First-principles data

Task: estimate the r2SCAN+rVV10 result for triclinic Li2Cu2Br5 (P-1).
Answer: energy above the hull (EAH) 71 meV atom⁻¹, atomization energy per atom 3.03 eV per atom and ρ 4.10 g/cc

Q: What does r2SCAN+U give for CuCoF5 (C2/c)?
A: The theoretical min. direct gap is 1.65 eV.

Task: estimate the DFT (r2SCAN) result for tetragonal FePt4Au (P4/mmm).
Answer: CIELAB lightness L* 86, CIELAB a* 1, CIELAB b* 3 and C* 3

Q: What does r2SCAN+rVV10 give for monoclinic TlCaHgBr5 (C2/c)?
A: The nearest-neighbour bond length d(Hg–Br) is 2.64 Å, the nearest-neighbour bond length d(Ca–Br) is 2.79 Å and the nearest-neighbour bond length d(Tl–Br) is 3.20 Å.

Task: estimate the r2SCAN+U result for cubic Ra2NiWO6 (Fm-3m).
Answer: electron band mass 2.00 mₑ

Task: estimate the DFT (r2SCAN) result for La2Ni2Ru (C2/c).
Answer: nearest-neighbour Ni–Ni distance 2.46 Å, nearest-neighbour bond length d(Ni–Ru) 2.53 Å and nearest-neighbour bond length d(La–Ru) 2.80 Å

Q: What does DFT (r2SCAN) give for tetragonal Ni7GaAs2 (I4/mmm)?
A: The product of resistivity and electron mean free path along the least favourable axis is 15.6 ×10⁻¹⁶ Ω m².

Task: estimate the r2SCAN+U+rVV10 result for monoclinic TlCuFeBr5 (C2/c).
Answer: abs(m_spin) on Cu (SOC) 0.44 μ_B, abs(m_spin) on Fe (SOC) 3.61 μ_B and net spin moment μ_S from a spin-orbit calculation 4.99 μB per formula unit

Task: estimate the DFT (r2SCAN) result for tetragonal PrNi2Sb2 (I4/mmm).
Answer: absorption cross section per unit volume of a small sphere in water from 400 to 700 nm 19 μm²/μm³ and absorption cross section per unit volume of a small sphere in water from 700 to 1350 nm 6.1 μm²/μm³

Q: What does DFT (r2SCAN) give for orthorhombic CaPd6In6 (Immm)?
A: The volume per atom is 19 Å³/atom.

Q: What does r2SCAN+rVV10 give for orthorhombic AgScSnSe3 (Pnma)?
A: The theoretical min. direct gap is 1.23 eV and the theoretical band-gap energy (incl. SOC) is 0.98 eV.

Q: What does r2SCAN+U give for Mn(SO4)2 (R3)?
A: The electron DOS effective mass is 4.5 mₑ, the N_C (300 K) is 2.4e+20 per cm³, the ΔE to next CB (same spin) is 0.00 eV, the energy separation to the opposite-spin conduction band minimum is 1.76 eV, the valence-band hole effective mass is 29 mₑ and the hole DOS effective mass is 16 mₑ.

Q: What does DFT (r2SCAN) give for cubic V6CoSn (Pm-3)?
A: The total DOS at the Fermi energy calculated with SOC is 1.15 per eV per atom.

Task: estimate the r2SCAN with spin–orbit coupling result for C10H7N3 (P-1).
Answer: energy separation of the spin-split valence bands 0.00 meV, spin-splitting coefficient α_VB 0.00 eV Å, CB spin splitting 0.00 meV and conduction band spin splitting parameter α_c 0.00 eV Å

Q: What does DFT (r2SCAN) give for orthorhombic CaAgGa2 (Cmcm) (remark: metallic, and in good metals electrons carry most of the heat)?
A: The B/G is 1.59, the longitudinal speed of sound is 4.45 km/s, the transverse elastic wave velocity v_t is 2.61 km/s, the average speed of sound is 2.89 km/s, the Debye temperature (Θ_D) is 317 K and the κ_ph,min is 0.73 W/(m·K).

Task: estimate the DFT (r2SCAN) result for monoclinic Pt3Bi4 (C2/m).
Answer: average Bader volume of Pt 23.4 Å3 and average Bader volume of Bi 26.2 Å3

Task: estimate the DFT (r2SCAN) result for tetragonal Sr2Pd3PtAs4 (P-4m2).
Answer: imaginary part of the interband dielectric function at 3 eV 6.1 and imaginary part of the interband dielectric function at 5 eV 6.3

Q: What does DFT (r2SCAN) give for orthorhombic CaZn3Al2 (Cmcm)?
A: The volume per atom is 18 Å³/atom.

Task: estimate the r2SCAN+rVV10 result for monoclinic indium monotelluride (C2/m).
Answer: average Bader volume of In 25.7 Å3 and average Bader volume of Te 38.8 Å3

Q: What does DFT (r2SCAN) give for monoclinic Ca2GaAl2 (C2/m)?
A: The bare conduction-electron plasma energy E_p is 3.06 eV, the smallest eigenvalue of the unscreened plasma frequency tensor is 2.01 eV, the lowest bulk plasmon energy is 12.40 eV, the solar absorptance α_s (opaque) is 43 %, the daylight transmittance of a 10 nm film is 19 % and the energy width ΔE of the hyperbolic window is 0.00 eV.

Q: What does r2SCAN+U give for rhombohedral Ca3Fe2(SeO3)6 (R-3c)?
A: The bulk modulus B_0 is 58 GPa.

Q: What does DFT (r2SCAN) give for hexagonal Nb2GaB (P6_3/mmc)?
A: The bare conduction-electron plasma energy E_p is 3.53 eV, the smallest eigenvalue of the unscreened plasma frequency tensor is 3.34 eV, the lowest bulk plasmon energy is 19.64 eV, the solar absorptance α_s (opaque) is 49 %, the daylight transmittance of a 10 nm film is 25 % and the energy width ΔE of the hyperbolic window is 0.00 eV.

Q: What does DFT (r2SCAN) give for LaAgSn2 (Cmcm)?
A: The formation energy per atom is -0.5 eV per atom.

Task: estimate the DFT (r2SCAN) result for orthorhombic Pd2Cu2P (Ccc2).
Answer: EFG tensor eigenvalue V_zz for Cu 2.86 ×10²¹ V/m², EFG asymmetry (Cu) 0.71, absolute value of eQV_zz/h at the copper nucleus 15.2 MHz, highest pure quadrupole resonance frequency of copper 8.24 MHz, EFG tensor eigenvalue V_zz for P -0.90 ×10²¹ V/m² and EFG asymmetry (P) 0.44

Q: What does DFT (r2SCAN) give for monoclinic Y6C2AsSe3 (C2/m)?
A: The absorption cross section per unit volume of a small sphere in water from 400 to 700 nm is 10 μm²/μm³ and the absorption cross section per unit volume of a small sphere in water from 700 to 1350 nm is 4.5 μm²/μm³.

Q: What does DFT (r2SCAN) give for tetragonal CaMn4Al8 (I4/mmm) (remark: With all its spins parallel, the crystal lies 18 meV per spin above this order in r2SCAN, which is far more than in the model. So its spins don't follow the model, and none of these values can be relied on)?
A: The mean combined spin moment of each Mn atom and the polarization it induces is 2.89 μ_B.

Q: What does r2SCAN+rVV10 give for defect chalcopyrite cadmium indium telluride?
A: The electron band mass is 0.14 mₑ.
Measurements on it find an electron mass of 0.15 m_e (approximate, thermoelectric power).

Task: estimate the DFT (r2SCAN) result for tetragonal CoPtAl2 (P4/mmm).
Answer: product of resistivity and electron mean free path along the least favourable axis 14.6 ×10⁻¹⁶ Ω m² and charge-current spin polarization P_j 40 %

Q: What does DFT (r2SCAN) give for cubic CaPt4Tl (F-43m)?
A: The nearest-neighbour Pt–Pt distance is 2.69 Å, the nearest-neighbour bond length d(Ca–Pt) is 3.17 Å and the nearest-neighbour bond length d(Pt–Tl) is 3.17 Å.

Task: estimate the DFT (r2SCAN) result for orthorhombic KHg(OCN)3 (Pnma).
Answer: effective electron mass in the b direction 3.1 mₑ, m_e*[001] 6.2 mₑ and a-axis electron effective mass 15 mₑ

Q: What does r2SCAN+rVV10 give for triclinic C9H14N3O10S3Tb (P-1)?
A: The formation energy per atom is -0.8 eV per atom.

Task: estimate the DFT (r2SCAN) result for V6PtSn (Pm-3).
Answer: average Bader volume of V 11.9 Å3, average Bader volume of Pt 23.2 Å3 and average Bader volume of Sn 22.1 Å3